CdNbCu4 (F-43m) / HSE06 / lowest ω_opt(Γ) (< 0 if imaginary): 89.31 cm-1
NiPt5Cu4Ga2 (C2/m), at 12 GPa / PBEsol / lowest ω_opt(Γ) (< 0 if imaginary): 26.86 cm-1
ScGa2Al2N5 (R3m), +1% biaxial strain in the (0001) plane / r²SCAN / lowest ω_opt(Γ) (< 0 if imaginary): 69.88 cm-1
YRu2Zn2C (P4/mmm) / HSE06 / lowest ω_opt(Γ) (< 0 if imaginary): 111.3 cm-1
Mg2BrI3 (Pm) / HSE06+D3 / lowest ω_opt(Γ) (< 0 if imaginary): 64.07 cm-1
AuGaS2 (R-3m) / MACE-MPA-0 (machine-learned potential) / lowest ω_opt(Γ) (< 0 if imaginary): 65.15 cm-1
NbS2 (P42/mnm), at 2.5 GPa / PBEsol / lowest ω_opt(Γ) (< 0 if imaginary): 28.64 cm-1
CsHO (Cmc21), +1.5% biaxial strain in the (001) plane / MACE-MPA-0 (machine-learned potential) / lowest ω_opt(Γ) (< 0 if imaginary): 50.19 cm-1